DFT results

According to DFT (r2SCAN), BeHfO3 (space group R-3c) has an E_f of -3.35 eV atom⁻¹.
According to DFT (r2SCAN), KNaGa2H6 (space group P-31c) has an E_f of -0.21 eV atom⁻¹.